First-principles data

compound & space group & case & method & volume per atom [Å³ per atom] \\
\hline
YAuO2 & P63/mmc & - & r²SCAN & 16.5 \\
Cu2FeBr4 & I-42m & - & BEEF-vdW & 27.6 \\
hexagonal ordered Cd₀.₅Zn₀.₅O & P6₃/mmc, No. 194 & - & r²SCAN & 15.1 \\
cubic La₃SnO & Pm-3m, No. 221 & (001) biaxial strain, ε = -0.8% & GGA-PBEsol & 24.6 \\